Computed values

Crystal; System; Functional; Remark; C absorption energy relative to CH4(g) − 2 H2(g) (negative if exothermic) [eV]; Energy referenced to carbon adsorbed on the surface [eV]
interstitial C atom beneath the CoSi2(111) surface with Si termination; 2.0 carbon atoms per nm², in the most stable of the sites lying up to 2.58 Å under the surface; RPBE on rescaled rev-vdW-DF2 geometries; "the same calculation in rev-vdW-DF2 missed its lab check on pure metals; the thin clean slab is slightly more stable with its upper planes slid"; 3.26; -0.25